compound; symmetry; functional; absorption cross section per particle volume (C_abs/V) for a small sphere immersed in water, 400 to 700 nm [μm²/μm³]; absorption cross section per particle volume (C_abs/V) for a small sphere immersed in water, 700 to 1350 nm [μm²/μm³]
triclinic C24H24F6PS16; P-1; r2SCAN+rVV10; 2.7; 2.1
tetragonal La3Ta2As2N4; I4/mmm; DFT (r2SCAN); 9.6; 1.7
orthorhombic CaNi2Si; Cmcm; DFT (r2SCAN); 24; 5.9
Y2Co2Te; P63/mmc; DFT (r2SCAN); 14; 5.2
YSnSi; Cmcm; DFT (r2SCAN); 16; 5.7
La2YZn2Ga2; R-3m; DFT (r2SCAN); 15; 3.5
Sc4AlC2S; P-6m2; DFT (r2SCAN); 18; 6.9
orthorhombic ZrNbAs; Pnma; DFT (r2SCAN); 14; 4.8
CaIn2Bi5; I4/mmm; r2SCAN+rVV10; 11; 2.2
cubic SrNi3Pd4O12; Im-3; r2SCAN+U; 13; 4.3
orthorhombic Ca2Au3Ga2; Cmcm; DFT (r2SCAN); 22; 5.8
ScZr2Au6; C2/m; DFT (r2SCAN); 14; 5.7